First-principles data

The reaction O-H* + Hf(MeCp)2Me(OMe) → O-Hf(MeCp)2(OMe)* + CH4 (Hf(MeCp)2Me(OMe) = methoxo(methyl)bis(methylcyclopentadienyl)hafnium) at a full inhibitor layer of butanethiol (bound by BuSH + OH* → C4H9S* + H2O; 3.3 per nm²) on amorphous HfO2 surface with an OH density of 6.7 nm⁻² (slab cell with a surface area of 1.19 nm²) was studied in HSE06-D3(BJ)//r2SCAN+rVV10 (remark: not checked against measurements; a surface atom is drawn up, over an unknown barrier; one patch of a glass that a learned potential made; the separated products may be too high), where its reaction energy (from the separated reactants to the separated products) equals -0.51 eV.

The reaction Ru(dmbd)(CO)3 → C9H9O3Ru* + H* (by C-H scission; Ru(dmbd)(CO)3 = tricarbonyl(2,3-dimethylbutadiene)ruthenium) on bare W(110) surface (slab cell with a surface area of 1.13 nm²) was studied in r2SCAN+rVV10 (remark: not checked against measurements), where its reaction energy (from the separated reactants to the adsorbed products) equals -5.79 eV.

conversion of the ring species cyclo[CH2CH2CH2CH2CH2]* to cyclo[CH2CH2CH2CH2CH]* with release of H* onto Ru(0001) was studied in r2SCAN+rVV10//rev-vdW-DF2 (remark: not checked against measurements), where its reaction energy (each species adsorbed separately) equals -0.39 eV.

Within optB88-vdW//r2SCAN+rVV10, the reaction [CH3S]* + Hf(NMe2)4 → NMe2* + [CH3S]Hf(NMe2)3 (Hf(NMe2)4 = tetrakis(dimethylamido)hafnium) at a full inhibitor layer of methanethiol (bound by MeSH → CH3S* + ½ H2; 6.1 per nm²) on bare Cu(111) surface (slab cell with a surface area of 1.48 nm²) (remark: not checked against measurements; the separated products may be too high) is found to have a reaction energy (from the separated reactants to the separated products) of 1.41 eV.

Within RPBE//rev-vdW-DF2, the reaction H2O* + O* → 2 OH* on Mo/N-terminated β-Mo2N(001) (remark: not checked against measurements) is found to have a reaction energy (each species adsorbed separately) of -0.25 eV.

the surface reaction Al(CH3)2* + TiF4* → Al(CH3)2F* + TiF3* on the Al-terminated γ-TiAl(110) surface was studied in RPBE//rev-vdW-DF2 (remark: this method puts whole depositions too far uphill; may include the slab's own magnetism), where its reaction energy (each species adsorbed separately) equals 0.22 eV.

Within r2SCAN+rVV10//rev-vdW-DF2, cyclo[CCHCHCHCH](ad) → CHCHCHCCH(ad) on IrSi(011) (Si-terminated, axes b < a < c) (remark: not checked against measurements) is found to have a reaction energy (each species adsorbed separately) of 0.17 eV.

The reaction NH3(g) → NH2* + H* (dissociative adsorption; NH2 goes to the Ga atom and H to the N atom) at two bonded surface atoms (bare Ga and bare N) on bare GaN(10-10) slab with one Sc replacing the nearest like top-layer atom that is not bonded to the active site (lateral cell area of 1.32 nm²) was studied in ωB97M-V//r2SCAN+rVV10 (remark: not checked against measurements), where its reaction energy (from the separated reactants to the product) equals -2.94 eV.

Within RPBE//r2SCAN+rVV10, the etch step (*Ge)2(*SiBr)GeBr → (*Ge)2GeBr2 + *Si (Br moving from its neighbour; once the site has reacted with 1 Br2) on bare Si0.5Ge0.5(100), with buckled dimers (p(2×2)) (A = 1.22 nm² per surface cell) (remark: not checked against measurements; one random arrangement of the alloy; other bonds change too; the product isn't quite the equation's) is found to have a reaction energy of 0.32 eV.

Within rev-vdW-DF2, the surface reaction Ta(CH3)Br4_ads → TaBr4_ads + CH3_ads on Al3Ta(110), Al termination (remark: this method puts whole depositions too far uphill) is found to have a reaction energy (each species adsorbed separately) of -0.94 eV.

the reaction ScCl2* + H* → ScCl* + HCl* on the Al/Sc-terminated Al3Sc(111) surface was studied in r2SCAN+rVV10//rev-vdW-DF2 (remark: this method puts whole depositions too far uphill), where its reaction energy (each species adsorbed separately) equals 2.82 eV.

Co/Si-terminated CoSi(100): SiH2OC(CH3)(CHC(CH3)(O))* -> SiHOC(CH3)(CHC(CH3)(O))* + H* was studied in r2SCAN+rVV10//rev-vdW-DF2 (remark: not checked against measurements; the slab's lower magnetic state isn't used), where its reaction energy (each species adsorbed separately) equals 0.51 eV.